Calculated properties

| Crystal | Symmetry | Case | Theory | Remark | Result | observed |
|---|---|---|---|---|---|---|
| fluorite-type CoSi2 | Fm-3m, no. 225 | - | r2SCAN meta-GGA | - | lowest optical phonon at the zone centre (negative if imaginary) 339.3 cm⁻¹ | - |
| Al4N3P | Cm, no. 8 | - | DFT-LDA | - | bulk modulus 159 GPa | - |
| CaO | P42/mnm | - | SCAN | - | calculated smallest direct gap 3.415 eV | CaO (phase not stated): smallest direct gap 6.88 eV (2 K, at X) |
| Ag2HgGeS4 | I-42m, no. 121 | -1% biaxial strain in the (001) plane | r2SCAN meta-GGA | - | volume 23.0 Å³ per atom | - |
| NbV2SiC4 | P3m1, no. 156 | - | TM | - | calculated band gap 0.00 eV | - |
| Pt2Ag3Au3 | Fmmm | - | DFT-LDA | - | formation energy -0.02 eV per atom | - |
| Cs2HfBr6 | R-3m, no. 166 | - | HSE06 hybrid DFT | doubtful: it includes the strain energy of another functional's geometry | formation energy -1.90 eV per atom | Cs2HfBr6 (Fm-3m): formation enthalpy -1793 kJ/mol (298 K) |
| CdZnO2 | C222, no. 21 | - | PET-MAD-S 1.6 (machine-learned potential) | - | volume 13.8 Å³ per atom | - |
| PtZnAu2 | I4/mmm, no. 139 | - | GGA-PBEsol | - | transverse speed of sound in a polycrystal 1.587 km/s; elastic Debye temperature 213.1 K | - |
| Ge2SeTe | R3m, no. 160 | - | r2SCAN+rVV10 | doubtful: the gap is so narrow that the bands may be inverted | mean electron effective mass 0.22 electron masses | - |
| Ca2AsH | P-3m1 | - | LAK | doubtful | hole mass (harmonic mean over directions) 0.928 m_e | - |
| VSi2C3 | P3m1, no. 156 | - | PET-OMat-S (machine-learned potential) | - | bulk modulus 197 GPa | - |
| Ba4CaTe5 | R-3m, no. 166 | - | TASK | - | calculated band gap 2.89 eV | - |
| InAlO3 | R3m, no. 160 | at 6 GPa | r2SCAN meta-GGA | - | calculated band gap 3.09 eV | - |
| LaMo2Ga2C | P4/mmm | on the lattice of LaMo2Si2C | r2SCAN+SOC | - | density of states within about 0.2 eV of the Fermi level 0.493 states/eV per atom | - |
| PdAuIn2 | Fm-3m, no. 225 | - | GGA-PBEsol | - | lowest optical phonon at the zone centre (negative if imaginary) 74.98 cm⁻¹ | - |
| AuGaTe2 | P1, no. 1 | +0.5% biaxial strain in the (001) plane | rVV10 | without LO-TO splitting | highest zone-center phonon frequency 218 cm⁻¹ | - |
| AlGaSb2O8 | P2, no. 3 | -0.5% biaxial strain in the (001) plane | AM05 | - | calculated band gap 1.98 eV | - |
| Ag5Al | P4/mmm, no. 123 | -0.75% uniaxial strain along [100] | r2SCAN meta-GGA | - | lattice constant c 12.00 Å; density 9.288 g/cm³; mean distance to the nearest neighbour 2.832 Å; shortest distance from Ag to its first shell of neighbours 2.772 Å; longest distance from Ag to its first shell of neighbours 2.934 Å; mean transverse strain 0.265 % | - |
| Ga2Al2AsSb3 | R3m, no. 160 | - | GGA-PBEsol | - | formation energy -0.15 eV per atom | - |
| Cs2Li4Br5Cl | I-42m, no. 121 | +3.6% shear strain between [100] and [001] | HSE06 hybrid DFT | - | calculated band gap 5.87 eV | - |
| HgInPTe | R3m, no. 160 | +1.5% biaxial strain in the (10-10) plane | r2SCAN meta-GGA | without LO-TO splitting | highest zone-center phonon frequency 285 cm⁻¹ | - |
| FrYSe2 | R-3m, no. 166 | - | HISS | - | volume 33.1 Å³ per atom | - |
| GeSi6C | R3m, no. 160 | - | HSE06 hybrid DFT | - | volume 18.0 Å³ per atom | - |